Computed values

Pt3Ni4 (Immm, No. 71), FM by DFT (r2SCAN) -> unit-cell parameter a 2.700 angstrom, lattice parameter b 3.569 angstrom, cell parameter along the c axis 18.60 angstrom, mass per unit volume 15.20 g/cm³, mean NN distance 2.574 angstrom